{"formula": "BiPa3", "sg": "I4/mmm", "xc": "r2SCAN+rVV10", "calculated density [g/cm^3]": 15.02, "cohesive energy (E_coh) [eV atom⁻¹]": 5.86, "N(E_F) [per eV per atom]": 1.45}
{"formula": "CaPd3", "sg": "P-4m2", "xc": "r2SCAN", "calculated density [g/cm^3]": 8.29, "decomposition energy ΔE_d (compound minus competing phases) [meV/atom]": 21, "cohesive energy (E_coh) [eV atom⁻¹]": 4.15, "N(E_F) [per eV per atom]": 0.47}
{"formula": "antiperovskite Rb3AuO", "sg": "Pm-3m", "xc": "r2SCAN+rVV10", "calculated density [g/cm^3]": 4.82, "decomposition energy ΔE_d (compound minus competing phases) [meV/atom]": 35, "cohesive energy (E_coh) [eV atom⁻¹]": 2.57}
{"formula": "CdO4SiZn", "sg": "I212121", "xc": "PBEsol", "calculated density [g/cm^3]": 5.15}
{"formula": "rhombohedral tungsten(IV) sulfide", "xc": "r2SCAN+rVV10", "calculated density [g/cm^3]": 7.58, "decomposition energy ΔE_d (compound minus competing phases) [meV/atom]": -915, "cohesive energy (E_coh) [eV atom⁻¹]": 5.77, "experiment": "density = 7.73 g/cm³ (3R); WS2 (P63/mmc): cohesive energy = 5.78 eV per atom"}
{"formula": "nickel(IV) oxide (NiO2)", "sg": "P42/mnm", "xc": "r2SCAN", "calculated density [g/cm^3]": 5.79, "cohesive energy (E_coh) [eV atom⁻¹]": 4.20}
{"formula": "SnIBr", "sg": "Pnma", "xc": "r2SCAN", "calculated density [g/cm^3]": 4.90, "cohesive energy (E_coh) [eV atom⁻¹]": 2.63}
{"formula": "CsF4Fe", "sg": "P4/mmm", "xc": "r2SCAN", "calculated density [g/cm^3]": 4.35, "decomposition energy ΔE_d (compound minus competing phases) [meV/atom]": -11, "cohesive energy (E_coh) [eV atom⁻¹]": 4.31}
{"formula": "RbLuZnTe3", "sg": "Cmcm", "xc": "r2SCAN+rVV10", "calculated density [g/cm^3]": 5.96, "decomposition energy ΔE_d (compound minus competing phases) [meV/atom]": -7, "cohesive energy (E_coh) [eV atom⁻¹]": 3.66}
{"formula": "CuRu2Sn3Zr3", "sg": "P-62m", "xc": "r2SCAN", "calculated density [g/cm^3]": 8.83, "decomposition energy ΔE_d (compound minus competing phases) [meV/atom]": 84, "cohesive energy (E_coh) [eV atom⁻¹]": 5.28, "N(E_F) [per eV per atom]": 0.50}
{"formula": "CaPd2Sc", "sg": "Fm-3m", "xc": "PBE", "calculated density [g/cm^3]": 6.24, "decomposition energy ΔE_d (compound minus competing phases) [meV/atom]": 66, "cohesive energy (E_coh) [eV atom⁻¹]": 4.09, "N(E_F) [per eV per atom]": 0.57}
{"formula": "Ru8Th3Y5", "sg": "Pm-3m", "xc": "r2SCAN+rVV10", "calculated density [g/cm^3]": 9.98, "decomposition energy ΔE_d (compound minus competing phases) [meV/atom]": -18, "cohesive energy (E_coh) [eV atom⁻¹]": 6.31, "N(E_F) [per eV per atom]": 0.44}